Calculated properties

compound  system  method  remark  result
amorphous SiO2 with 4.1 OH per nm², carrying the product of O-H* + WCl5 → O-WCl4* + HCl  reaction WCl4* + H2 → WHCl3* + HCl, A = 1.45 nm² per cell  r2SCAN+rVV10  not checked against measurements; one patch of a glass that a learned potential made; the precursor's own reaction is doubtful; the saddle may be that of another motion; the slab has a lower form  activation barrier (from the adsorbed state) 1.04 eV; transition-state energy (relative to the separated reactants) 0.97 eV
pristine (100) surface of TiN  reaction CH3O3S* + H2 → MeSO3H + H* at a full inhibitor layer of methanesulfonic acid (bound by MeSO3H → CH3SO3* + ½ H2; 5.6 per nm²), A = 1.78 nm² per cell  RPBE//r2SCAN+rVV10  r2SCAN+rVV10 missed its lab check on layers' densities and losses  activation barrier (from the adsorbed state) 2.79 eV; transition-state energy (relative to the separated reactants) 2.80 eV; reaction energy (from the separated reactants to the adsorbed products) 2.24 eV; reaction energy (from the separated reactants to the separated products) 1.14 eV; desorption energy of the gaseous product -1.09 eV
amorphous HfO2 with 6.7 OH per nm²  reaction O-H* + MoCp2H2 → O-MoH2(C5H5)* + CpH (MoCp2H2 = bis(cyclopentadienyl)dihydridomolybdenum), 1.19 nm² cell  rev-vdW-DF2//r2SCAN+rVV10  r2SCAN+rVV10 missed its lab check on barriers; one patch of a glass that a learned potential made  activation barrier (from the adsorbed state) 1.89 eV; transition-state energy (relative to the separated reactants) 0.80 eV
clean Ru(0001) surface  reaction C7H18NSi* + H2O → SiMe3(NEt2) + OH* at a full inhibitor layer of (diethylamino)trimethylsilane (bound by SiMe3(NEt2) → SiC7H18N* + ½ H2; 1.9 per nm²), A = 1.57 nm² per cell  optB88-vdW//r2SCAN+rVV10  r2SCAN+rVV10 missed its lab check on layers' densities and losses; includes a rearrangement of the surface  activation barrier (from the adsorbed state) 0.79 eV